Calculated properties

Compound & Symmetry & Theory & Remark & Result \\
\hline
C$_{14}$H$_{16}$ & P-1, No. 2 & r2SCAN+rVV10 & - & hull distance 224 meV per atom; crystal binding energy relative to isolated atoms 4.79 eV per atom; ρ$_{calc}$ 1.26 g/cm³ \\
NpCo2Si2 & I4/mmm & r²SCAN & - & mean Bader charge on neptunium atoms 1.46 e; mean Bader charge on cobalt atoms -0.56 e; mean Bader charge on silicon atoms -0.17 e \\
Ba$_{2}$RhN$_{2}$ & I4/mmm, No. 139 & r²SCAN & - & atomic volume 22.4 Å3/atom \\
Ba3Sr4Ag4 & Immm & r²SCAN & - & plasma frequency 2.43 eV; rms electron group velocity at E$_{F}$ 3.41 ×10⁵ m/s; ρ$_{0}$ × λ 30.8 ×10⁻¹⁶ Ω m²; smallest intraband plasma frequency 2.20 eV; ω$_{p}$,max 2.62 eV; ρ$_{0λ}$ along the best axis 26.7 ×10⁻¹⁶ Ω m² \\
BaEu$_{2}$CoO$_{5}$ & Immm, No. 71 & r2SCAN+U & - & formation enthalpy -2.74 eV per atom \\
Y$_{3}$TiPd$_{12}$ & P4/mmm, No. 123 & r²SCAN & - & unscreened free-electron (Drude) plasma energy 3.76 eV; lowest volume plasmon energy E$_{p}$ 9.45 eV; solar absorptivity of the opaque material 48 %; luminous transmittance T$_{lum}$ for a 10 nm thin film 20 %; width of the hyperbolic frequency range 0.00 eV; average interband contribution to Im(ε) in the 800–2500 nm range 13 \\
Gd$_{6}$MoO$_{12}$ & R-3, No. 148 & r²SCAN & - & shear modulus G 66.7 GPa; Young's modulus 174 GPa; Poisson's ratio 0.31; ρ$_{calc}$ 7.65 g/cm³; incompressibility K 149 GPa; A$_{U}$ 0.11 \\
Pd$_{3}$Al$_{2}$ & P6$_{3}$/mmc, No. 194 & r²SCAN & - & Im ε$_{inter}$ at ħω = 3 eV 11; Im ε$_{inter}$ at ħω = 5 eV 4.5 \\
La$_{5}$Sb$_{4}$S & Immm, No. 71 & r2SCAN+rVV10 & - & electric field gradient V$_{zz}$ at S -1.31 ×10²¹ V/m²; S-site field-gradient asymmetry parameter 0.32; absolute value of the nuclear quadrupole coupling constant of sulfur 2.20 MHz; frequency of the uppermost S NQR line 1.12 MHz \\
Ba$_{5}$SrAu$_{3}$ & P2/m, No. 10 & r²SCAN & - & electronic DOS at the Fermi energy 0.76 per eV per atom \\
MnTi$_{4}$Se$_{8}$ & C2/m, No. 12 & r²SCAN & - & second-order elastic constant C$_{11}$ 62.9 GPa; second-order elastic constant C$_{12}$ 21.4 GPa; second-order elastic constant C$_{13}$ 20.2 GPa; second-order elastic constant C$_{22}$ 116 GPa; second-order elastic constant C$_{23}$ 25.3 GPa; second-order elastic constant C$_{33}$ 119 GPa \\
Sc$_{3}$HgO & Pm-3m, No. 221 & r²SCAN & - & unscreened free-electron (Drude) plasma energy 2.98 eV; lowest volume plasmon energy E$_{p}$ 13.42 eV; solar absorptivity of the opaque material 49 %; luminous transmittance T$_{lum}$ for a 10 nm thin film 20 %; average interband contribution to Im(ε) in the 800–2500 nm range 12 \\
FePd4Au3 & P4/mmm & r²SCAN & - & magnetization 0.37 T; spin polarization at the Fermi level -28 % \\
MnInCrO$_{4}$ & Imma, No. 74 & r2SCAN+U & - & Cr 3d electron count per atom (filled states) 4.1; occupied Cr 3d band centre relative to the VBM -2.03 eV; O 2p electron count per atom (filled states) 5.0; occupied O 2p band centre relative to the VBM -3.23 eV \\
Fe$_{2}$Pt$_{3}$Cu$_{2}$ & Cmmm, No. 65 & r²SCAN & - & plasma frequency 5.21 eV; rms electron group velocity at E$_{F}$ 5.11 ×10⁵ m/s; ρ$_{0}$ × λ 11.0 ×10⁻¹⁶ Ω m²; smallest intraband plasma frequency 4.32 eV; ω$_{p}$,max 5.93 eV; ρ$_{0λ}$ along the best axis 7.90 ×10⁻¹⁶ Ω m² \\
MgRhIn$_{4}$ & Pmma, No. 51 & r²SCAN & - & volume-normalized absorption cross section of a small nanosphere in water (400–700 nm) 11 μm²/μm³; volume-normalized absorption cross section of a small nanosphere in water (700–1350 nm) 3.3 μm²/μm³ \\
Mg$_{2}$RhIr & Fm-3m, No. 225 & r²SCAN & metallic, and in good metals electrons carry most of the heat & bulk modulus divided by modulus of rigidity 1.99; longitudinal sound velocity v$_{L}$ 4.97 km/s; shear sound velocity 2.72 km/s; Debye-averaged speed of sound 3.04 km/s; characteristic Debye temperature Θ 369 K; minimal lattice thermal conductivity (k$_{min}$) 0.96 W/m-K \\
VMoTe$_{4}$ & Cm, No. 8 & r2SCAN+rVV10 & - & electronic DOS at the Fermi energy 0.31 per eV per atom \\
C$_{24}$H$_{42}$As$_{2}$Br$_{2}$Pd & P-1, No. 2 & r2SCAN+rVV10 & - & second-order elastic constant C$_{24}$ -1.6 GPa; second-order elastic constant C$_{25}$ 0.0 GPa; second-order elastic constant C$_{26}$ 2.0 GPa; second-order elastic constant C$_{34}$ -1.0 GPa; second-order elastic constant C$_{35}$ -2.3 GPa; second-order elastic constant C$_{36}$ 0.7 GPa \\
TiOCl & Pmmn & r2SCAN+U+rVV10 & - & effective mass of electrons 2.40 m_e \\
Ba$_{3}$V$_{2}$Se$_{8}$ & R-3m, No. 166 & HSE & - & theoretical E$_{g}$ 1.51 eV \\
Zr$_{5}$FePt$_{2}$ & Pbam, No. 55 & r²SCAN & - & volume-normalized absorption cross section of a small nanosphere in water (400–700 nm) 13 μm²/μm³; volume-normalized absorption cross section of a small nanosphere in water (700–1350 nm) 4.7 μm²/μm³ \\
InAl$_{2}$Ge$_{2}$ & P-3m1, No. 164 & r²SCAN & - & real part of the dielectric constant at a wavelength of 633 nm 17; imaginary part of the relative permittivity at 633 nm 40 \\
Sc$_{2}$Co$_{5}$Zn$_{5}$ & Pmmm, No. 47 & r²SCAN & - & atomic volume 14.2 Å3/atom \\
NiAs-type aluminum arsenide & - & r²SCAN & - & mean Bader charge on aluminum atoms 2.00 e; mean Bader charge on arsenic atoms -2.00 e \\
Sr$_{3}$NiRhO$_{6}$ & R-3c, No. 167 & HSE & - & largest eigenvalue of the hole effective mass tensor 3.2 m_e; m*$_{DOS}$,h 1.4 m_e; valence band effective density of states N$_{v}$ at 300 K 4.2e+19 cm^-3 \\
Ag$_{2}$HgSiTeS$_{3}$ & Cm, No. 8 & r2SCAN+rVV10 shifted to the HSE06 gap & - & theoretical absorption onset relative to the band gap 0.52 eV; threshold energy for direct absorption of 10 per micrometer 2.69 eV; direct optical absorption coefficient α at λ = 589 nm 4.0 per μm; ideal solar cell efficiency η (thickness L = 0.5 μm, direct absorption) 20.2 % \\
Er$_{5}$Au$_{2}$Bi & I4/mcm, No. 140 & r²SCAN & - & reflectivity at 450 nm 40 %; reflectivity at 550 nm 46 %; reflectivity at 633 nm 52 %; reflectivity at 650 nm 53 % \\
TiAgAl & Cmcm, No. 63 & r²SCAN & - & atomic volume 16.3 Å3/atom \\
CePtH5 & Imm2 & r²SCAN & - & magnitude of m$_{s}$(Ce) with SOC 0.97 μ_B \\
LiCs₂AsS₄ & No. 36 & r2SCAN + SOC & - & SOC-induced valence-band spin splitting 0.00 meV; conduction band spin-splitting energy 3 meV \\
Ta$_{6}$W$_{5}$Fe & Immm, No. 71 & r²SCAN & - & average Bader volume per Ta atom 14.7 Å³; average Bader volume per W atom 18.9 Å³; average Bader volume per Fe atom 14.5 Å³ \\